[r2SCAN] hexagonal Ru (space group P6_3/mmc), in uniaxial strain normal to (0001), lateral lattice held (remark: past the first instability in r2SCAN): in-plane normal stress (along [2-1-10], at the highest stress, positive in tension) = 18.1 GPa, in-plane normal stress (perpendicular to [2-1-10] in the plane, at the highest stress, positive in tension) = 18.1 GPa, shortest Ru-Ru distance (among the unstrained crystal's neighbours, at the highest stress) = 2.7 Å, longest Ru-Ru distance (among the unstrained crystal's neighbours, at the highest stress) = 2.96 Å
[r2SCAN] quartz (SiO2) (space group P3_221), Na in an interstitial position (Na_{i}), net spin 0 μB at charge +1 and 1 μB at charge 0 (remark: one charge is never the lowest (negative U); such energies were too low in their lab check): vertical photoionization energy (electron release from charge 0) = 3.48 eV, vertical emission energy if radiative (hole capture at charge 0) = 3.13 eV
[PBEsol] HCP Ti (0001)/BCC W (110) heterostructure, listed from the bottom up, matched at 14:15 surface cells, strained by up to 1%, close-packed rows parallel (remark: the same calculation in r2SCAN missed its lab check; an idealized interface): work of adhesion (between the lower Ti and the upper W) = 5.53 J/m²
[HSE06] near-interface regular Si-Si bond in Si4O5N2 on Si(001), 1.0 Å into the Si from interface 1, at a site bonded to 1 O + 3 Si (remark: one site in one model; shallow levels aren't counted): stable charge across the gap of Si = 0.00 e
[optB88-vdW//rev-vdW-DF2] W(C2H5)Cl4(ads) on W(110) (remark: the same calculation in rev-vdW-DF2 missed its lab check; some starts fell apart, so it may be short-lived): formation energy (against W(s), CH4(g), HCl(g) and H2(g)) = -4.45 eV
[LAK on r2SCAN geometries] amorphous In-Zn oxide (In:Zn = 2:1), O atom (bonded to 4 In; 3.74 Å from the defect) at an O vacancy (charge 0; the missing O was bonded to 3 In; nearest metals In at 1.4 Å, In at 2.1 Å, In at 2.4 Å, In at 3.3 Å and In at 3.3 Å) (remark: such values missed their lab check; a learned potential made the glass): quadrupole coupling C_Q of ¹⁷O = -1.87 MHz
[optB88-vdW//rev-vdW-DF2] reaction H2* → 2 H* on Si-terminated C54-TiSi2(111) precovered with 8.8 Si per nm², 1.36 nm² cell (remark: the same calculation in rev-vdW-DF2 missed its lab check on clean surfaces' barriers; DFT didn't follow the whole path; it binds differently on the clean surface): energy of the transition state less that on the clean surface, both relative to the gas = 0.54 eV
[PBEsol on r2SCAN+rVV10 geometries] substrate-free HfO2 film with a thickness of 6 cation layers, cut parallel to the (001) plane of the polar Pca21 crystal, polar axis c, 1×2 cell, with 2 × (OH⁻ added on the positive face and H⁺ added on the negative face), doped with 1 Y for Hf and 1 interstitial H per 52 Å² cell, dopants in the outermost cation layer at the polarization's positive face (remark: the same calculation in r2SCAN+rVV10 missed its lab check; includes a lasting rearrangement of the host with the dopants in the middle): segregation energy from the film's middle (negative if favorable) = -1.162 eV per Y
[r2SCAN] hexagonal TaN (space group P-6m2), freestanding 0.99-nm-diameter nanowire oriented along the [10-10] direction, 36 atoms per repeat, as Ta18N18 (remark: magnetic here, unlike the bulk, perhaps spuriously): mean change in bond length on relaxing from the ideal cut = -2.6 %, largest distance between nuclei across the wire = 9.1 Å
[transition-state theory on optB88-vdW//r2SCAN+rVV10] pristine Cu(111), reaction HfCp(NMe2)3 → C11H22HfN3* + H* (by C-H scission; HfCp(NMe2)3 = (cyclopentadienyl)tris(dimethylamido)hafnium) at a full inhibitor layer of 1,3-dimethylimidazol-2-ylidene (bound by IMe → C5H7N2* + ½ H2; 3.4 per nm²), 1.48 nm² cell, gas at 10 Pa (remark: not checked against measurements; a product has no bond to the surface, and might desorb; assumes that the H is carried off; the inhibitors move aside, over an unknown barrier; with estimated vibrations): log10 of the net rate per site in s⁻¹, ignoring competing reactions (150 °C) = -13.3, log10 of the net rate per site in s⁻¹, ignoring competing reactions (250 °C) = -11.3, log10 of the net rate per site in s⁻¹, ignoring competing reactions (350 °C) = -9.9
[optB88-vdW//r2SCAN+rVV10] a-TiO2 with a surface OH coverage of 4.1 per nm², MoO2Cl2 adsorbed on a full inhibitor layer of butanethiol (bound by BuSH + OH* → C4H9S* + H2O; 2.7 per nm²), 1.46 nm² cell (remark: not checked against measurements; one patch of a glass that a learned potential made): molecular adsorption energy (negative if bound) = -1.32 eV
[r2SCAN+rVV10//rev-vdW-DF2] cyclo[CH2CH2CH2CH2CH2CH2] adsorbed on Si-terminated tetragonal MoSi2(112) (remark: the same calculation in rev-vdW-DF2 missed its lab check): adsorption energy (negative if bound) = -0.46 eV, formation energy (against CH4(g) and H2(g)) = 3.88 eV
[HSE06 on r2SCAN geometries] cubic MgO (space group Fm-3m), in shear on (110) along [1-10], other stresses relaxed (remark: past the first instability in r2SCAN; on a coarse k-mesh that may miss the band edges): band gap (at r2SCAN's highest stress) = 5.23 eV
[r2SCAN] cubic RuAl (space group Pm-3m), Sn incorporated on the Ru sublattice (Sn_{Ru}): Bader charge of Sn = -0.49 e, magnetic moment of Sn = 0.0 μB, relaxation volume = 8.4 Å³, shortest Sn-Al distance = 2.78 Å, shortest Sn-Ru distance = 2.89 Å
[transition-state theory on rev-vdW-DF2//r2SCAN+rVV10] amorphous HfO2 with 6.7 OH per nm², reaction [C5H13O2Si]* + Ru(tmm)(CO)3 → [C5H13O2Si]Ru(tmm)(CO)2* + CO (Ru(tmm)(CO)3 = tricarbonyl(trimethylenemethane)ruthenium) at a full inhibitor layer of trimethoxy(propyl)silane (bound by Si(nPr)(OMe)3 + H* → SiC5H13O2* + CH4O; 2.5 per nm²), 1.19 nm² cell, gas at 10 Pa (remark: not checked against measurements; one patch of a glass that a learned potential made; with estimated vibrations): Arrhenius activation energy of the reaction from the adsorbed state (250 °C) = 1.83 eV, log10 of the rate constant of the reaction from the adsorbed state in s⁻¹ (250 °C) = -4.4, log10 of the reverse rate constant in s⁻¹ (250 °C) = 11.4, log10 of the reaction probability per collision (250 °C) = -18.9
[ωB97M-V//ωB97X-D3(BJ)] gas-phase dissociation B(OMe)3⁺ → B(OMe)2 + OCH3⁺ (rearranged) (remark: not checked against measurements): dissociation energy at 0 K = 2.95 eV